Computed values

Within HSE06, the (100) surface of CaMnSn [P4/nmm] (half a plane of CaMnSn termination above CaMnSn, from the bulk band edges) is found to have a CBM depth below vacuum of 3.46 eV.
The (102) surface of NbVO5 [P4/nmm] (ending in O (out of VO3) over O, half a plane of O, Nb, VO3, O, VO2 (out of VO3) and Nb, from the bulk band edges) was studied in HSE06, where its CBM depth below vacuum equals 6.53 eV.
The (110) surface of BeTe<sub>4</sub>Zn<sub>3</sub> [P-43m] (Te termination above 2 Zn, from the bulk band edges) was studied in HSE06, where its CBM depth below vacuum equals 2.82 eV.
The (110) surface of cubic Y2O3 [Ia-3] (ending in YO2 over O, 2 Y, O, YO2 and YO3, from the bulk band edges) was studied in r2SCAN, where its CBM depth below vacuum equals 0.64 eV. When Y2O3 (Ia-3) is measured, the electron affinity is 1.84 eV.
The (001) surface of O<sub>2</sub>Se [P2<sub>1</sub>2<sub>1</sub>2<sub>1</sub>] (O termination above Se, from the bulk band edges) was studied in HSE06, where its CBM depth below vacuum equals 4.09 eV.
Within r2SCAN, the (100) surface of BaLaCuS3 [Pnma] (ending in half a plane of Cu over S, Ba, S, S, La, La, S, S, Ba, S and 2 Cu, from the bulk band edges) is found to have a CBM depth below vacuum of 3.04 eV.
Within r2SCAN, the (100) surface of CsF<sub>3</sub>Sr [Pm-3m] (SrF<sub>2</sub> termination above CsF, from the bulk band edges) is found to have a CBM depth below vacuum of -0.52 eV.
Within r2SCAN+U, the (010) surface of GaV3O8 [Cm] (ending in GaV3O8 over GaV3O8, from the bulk band edges) is found to have a CBM depth below vacuum of 5.02 eV.
Within HSE06, the (01-15) surface of CaF<sub>4</sub>Sr [R-3m] (F termination above Ca, from the bulk band edges) is found to have a CBM depth below vacuum of -0.26 eV.
The (110) surface of Bi<sub>4</sub>O<sub>7</sub> [P-1] (Bi termination above O, from the bulk band edges) was studied in r2SCAN, where its CBM depth below vacuum equals 3.41 eV.
The (001) surface of Mn<sub>3</sub>O<sub>8</sub>Zn<sub>3</sub> [C2/m] (half a plane of Mn termination above Zn, from the bulk band edges) was studied in HSE06, where its CBM depth below vacuum equals 2.96 eV.
Within r2SCAN+U, the (31-2) surface of Mg4MnO5 [C2/m] (ending in Mg4MnO5 over Mg4MnO5, from the bulk band edges) is found to have a CBM depth below vacuum of 0.43 eV.
The (100) surface of K2PdCl4 [P4/mmm] (ending in half a plane of K over 2 Cl, from the bulk band edges) was studied in r2SCAN+rVV10, where its CBM depth below vacuum equals 3.09 eV.
The (110) surface of zinc-blende GaP [F-43m] (ending in GaP over GaP, from the bulk band edges) was studied in HSE06, where its CBM depth below vacuum equals 3.48 eV. In experiments on it, the electron affinity is 3.45 eV (single crystal, (110) face, cleaved surface, approximate preliminary value, photoemission).
Within r2SCAN, the (10-10) surface of CaSnTeO6 [P-31c] (ending in Sn (out of SnTe) over 2 O, 2 O, Te (out of SnTe) and 2 O, from the bulk band edges) is found to have a CBM depth below vacuum of 2.07 eV.
Within HSE06, the (110) surface of Ga<sub>2</sub>O<sub>4</sub>Zn [Imma] (half a plane of Ga termination above ZnGaO<sub>4</sub>, from the bulk band edges) is found to have a CBM depth below vacuum of 3.90 eV.
Within r2SCAN, the (001) surface of F<sub>2</sub>KNO [Pnma] (O termination above N, 2 F, K and O, from the bulk band edges) is found to have a CBM depth below vacuum of 3.28 eV.
The (100) surface of F<sub>7</sub>H<sub>8</sub>N<sub>2</sub>Pa [P2<sub>1</sub>/c] (H termination above half a plane of H<sub>2</sub>F<sub>2</sub> and N, from the bulk band edges) was studied in r2SCAN+rVV10, where its CBM depth below vacuum equals 3.74 eV.
The (010) surface of InN<sub>4</sub>PZn<sub>2</sub> [Pmn2<sub>1</sub>] (Zn<sub>2</sub>N<sub>2</sub> termination above N, from the bulk band edges) was studied in r2SCAN, where its CBM depth below vacuum equals 3.62 eV.
The (11-20) surface of C<sub>3</sub>CoN<sub>3</sub>Sr<sub>3</sub> [P6<sub>3</sub>/m] (N (out of SrN) termination above Sr (out of SrN), N (out of SrN), C, Sr (out of SrN) and SrCN, from the bulk band edges) was studied in r2SCAN, where its CBM depth below vacuum equals 1.28 eV.
Within r2SCAN+rVV10, the (10-13) surface of Ba<sub>3</sub>OS<sub>2</sub> [P-3m1] (half a plane of O termination above Ba, from the bulk band edges) is found to have a CBM depth below vacuum of 1.63 eV.
Within r2SCAN, the (01-12) surface of MgHfO3 [R-3] (ending in 2 O over MgHf, from the bulk band edges) is found to have a CBM depth below vacuum of 0.82 eV.
The (010) surface of CuF<sub>6</sub>Ru [P-1] (F termination above 2 F, from the bulk band edges) was studied in HSE06, where its CBM depth below vacuum equals 6.27 eV.
The (010) surface of MgS<sub>2</sub>Zn [Pna2<sub>1</sub>] (MgS2Zn termination above MgS2Zn, pattern: 2 of 2 that end so, from the bulk band edges) was studied in r2SCAN, where its CBM depth below vacuum equals 3.05 eV.
The (1-11) surface of C<sub>3</sub>H<sub>9</sub>AsN<sub>6</sub>O<sub>4</sub> [P-1] (H termination above O, from the bulk band edges) was studied in r2SCAN+rVV10, where its CBM depth below vacuum equals 2.05 eV.
Within r2SCAN+U, the (10-1) surface of Ca5VO6 [C2/m] (ending in Ca5VO6 over Ca5VO6, from the bulk band edges) is found to have a CBM depth below vacuum of -0.13 eV.
Within r2SCAN+U, the (10-11) surface of 1:2 ordered perovskite Ba<sub>3</sub>CoNb<sub>2</sub>O<sub>9</sub> (half a plane of CoO<sub>2</sub> termination above BaO, from the bulk band edges) is found to have a CBM depth below vacuum of 2.61 eV.
The (001) surface of AgO<sub>4</sub>PdRh [Imma] (half a plane of Ag termination above 2 O, from the bulk band edges) was studied in HSE06, where its CBM depth below vacuum equals 4.43 eV.
The (010) surface of Ni<sub>4</sub>O<sub>5</sub>Zn [Immm] (Ni4O5Zn termination above Ni4O5Zn, from the bulk band edges) was studied in r2SCAN+U, where its CBM depth below vacuum equals 2.25 eV.
Within r2SCAN+rVV10, the (001) surface of CdSe<sub>2</sub>Zn [Pnma] (Se termination above Cd, from the bulk band edges) is found to have a CBM depth below vacuum of 4.60 eV.
The (110) surface of Se<sub>4</sub>Y<sub>2</sub>Zn [Fd-3m] (half a plane of YSe<sub>2</sub> termination above YZnSe<sub>2</sub>, from the bulk band edges) was studied in HSE06, where its CBM depth below vacuum equals 5.18 eV.
The (011) surface of C<sub>3</sub>H<sub>4</sub>KN<sub>3</sub>OS<sub>3</sub> [P-1] (H (out of HN) termination above S (out of HS), H (out of HS), N (out of HN) and C, from the bulk band edges) was studied in HSE06, where its CBM depth below vacuum equals 3.05 eV.